tetragonal CaMgPF (space group P4/nmm) | r2SCAN+rVV10 | bulk modulus K: 63 GPa
tetragonal Gd2NiAl4Si2 (space group I4/mmm) | MACE-MPA-0 (machine-learned potential) | bulk modulus K: 95 GPa
monoclinic Co2Ni2CuAl5 (space group P2/m) | EAM (force field) | bulk modulus K: 99 GPa
monoclinic Pt3AgCu4 (space group P2/m) | WC | electronic density of states near the Fermi level (within about 0.2 eV): 0.400 states/eV per atom
Cs2TlI3 (space group Immm) | LDA | hole effective mass mh* harmonically averaged over directions: 1.385 m0
rhombohedral SrCa3Pt2Pd (space group R3m), R3m configuration, 25% heteroatomic pairs | OFR2 | electronic density of states near the Fermi level (within about 0.4 eV): 0.333 states/eV per atom
trigonal Sr2MgSe3 (space group P-3m1) | PBEsol | ΔHf: -1.8 eV/atom
tetragonal Sr2Zn4Ga3Sn (space group P-4m2), pressure: 2 GPa | r2SCAN | lattice constant a: 4.341 angstrom | unit-cell parameter c: 10.87 angstrom | density ρ: 6.201 g/cc | nearest-neighbor distance averaged over all atoms: 2.703 angstrom | shortest Zn nearest-neighbour distance: 2.476 angstrom | maximum first-shell bond length around zinc: 2.696 angstrom
tetragonal BiPOS2 (space group P4/nmm), pressure: 3 GPa | vdW-DF2 | cell volume per atom: 20 Å3/atom
monoclinic UCo2Ni2In (space group Pm) | HSE06 (remark: doubtful: it includes the strain energy of another functional's geometry) | ΔE vs. Imm2 order: -7.711 meV per atom
tetragonal Ti3Mo2Cu (space group P4/mmm) | rev-vdW-DF2 | electronic density of states near the Fermi level (within about 0.2 eV): 1.090 states/eV per atom
monoclinic Mn5B2 (space group C2/c) | HSE12s (remark: doubtful: the result may owe much to the strain of another method's geometry) | electronic density of states near the Fermi level (within about 0.4 eV): 0.332 states/eV per atom | spin polarization ratio near the Fermi energy: -31.33 % | highest spin moment of any atom: 3.416 Bohr magnetons